Sc2InGaO6 in R3, under uniaxial strain of -0.75% in the [11-20] direction by MACE-MPA-0 (machine-learned potential) => volume per atom 12 Å^3/atom
Co3Si in P63/mmc, under uniaxial strain of -3% in the [1-100] direction by PBEsol => computed energy gap 0.0 eV; vs experimental value: unstrained Co3Si (phase not stated): band gap = 0 eV (metallic, no gap)
NbB2F8 in C2/m, fixed VB2F8 cell by LDA => density of states within about 0.4 eV of the Fermi energy 0.738 states/eV per atom
Sn4Ge2S3Te3 in P2/m by vdW-DF3-opt2 => volume per atom 27 Å^3/atom
epsilon-tellurium tetraiodide, under uniaxial strain of +2.25% in the [001] direction by r²SCAN+D3(BJ) => volume per atom 43 Å^3/atom
LaFe2Ge in P63/mmc by r2SCAN => stiffness matrix element C13 38.32 GPa, stiffness matrix element C33 106.5 GPa, stiffness matrix element C44 19.74 GPa, max. atomic spin moment m_s 2.568 Bohr magnetons, Voigt-Reuss-Hill Poisson ratio ν_VRH 0.303, isotropic aggregate V_P 4.367 km/s
IrCo in Pm-3m by RPA@PBEsol (remark: not the ground state; doubtful: it includes the strain energy of another functional's geometry) => E_form 0.2 eV per atom
SrCd6Zn4 in P-6m2 by r2SCAN => density of states within about 0.4 eV of the Fermi energy 0.278 states/eV per atom
In3Ag2Co2Sb3 in P3m1, under uniaxial strain of -2.4% in the [1-100] direction by r2SCAN => average lateral strain 1.005 %
CaMgGe in P-62m, +0.8% uniaxial strain along [0001] by HSE06 => computed direct gap E_g,dir 0.296 eV, 50th-percentile optical transition energy 2.600 eV
Au4Ag3CdIn in P-1, P-1 order with 100% unlike pairs by HSE06 (remark: doubtful: it includes the strain energy of another functional's geometry) => energy relative to the Cm ordering -1.635 meV/atom
Ta3TiMn8Al4 in Pm-3m by PBEsol+SOC => density of states within about 0.4 eV of the Fermi energy 0.757 states/eV per atom, max. atomic spin moment m_s 1.282 Bohr magnetons, highest atom-resolved orbital moment m_L in absolute value 0.028 Bohr magnetons